Calculated properties

[SCAN+rVV10] HAlS2 (space group R3m): mean atomic volume = 16.6 A^3/atom
[r2SCAN+D3(BJ)] Mg₂SnSiN₄ (space group #121), at 8 GPa: calculated VBM–CBM gap = 2.17 eV
[SevenNet-l3i5 (machine-learned potential)] CaSnO₂S (space group #99): min. optical phonon freq. at Γ (imag. as negative) = 111.0 cm^-1
[SevenNet-l3i5 (machine-learned potential)] Ge2Sn4Se5Te (space group P3m1), -1.5% biaxial strain in the (11-20) plane, other dimensions held (remark: without LO-TO splitting): highest optical phonon frequency at Γ = 178 cm^-1